First-principles data

[r²SCAN+rVV10//rev-vdW-DF2] surface reaction SiH2I2_ad → SiH2I_ad + I_ad on Si-terminated NbSi2(10-12) in the presence of 16.9 coadsorbed Nb per nm², slab area 1.53 × 10⁻¹⁴ cm² per cell (remark: the same calculation in rev-vdW-DF2 missed its lab check on clean surfaces' barriers; the surface itself rearranges; the layer rearranges into a lower form than its reference; an adsorbed state may be short-lived; the layer has a lower arrangement that the search missed; the layer is metastable; no saddle, as the path falls straight to the products; a reactant or product has no intact minimum; further bonds break past the saddle): energy of the proposed path's top above the separately adsorbed products = 4.00 eV